Simulation summary

Formula	Space group	Case	experimental value	Method	Calculated minimum direct band gap [eV]
Ga5PAs4	R3m	-	GaP0.2As0.8 (alloy, F-43m): band gap = 1.65 eV (300 K, direct, electroreflectance)	r²SCAN	1.131
TlSbO₂	No. 99	biaxially strained by -2.25% in the (001) plane	-	PBEsol+D3(BJ)	1.297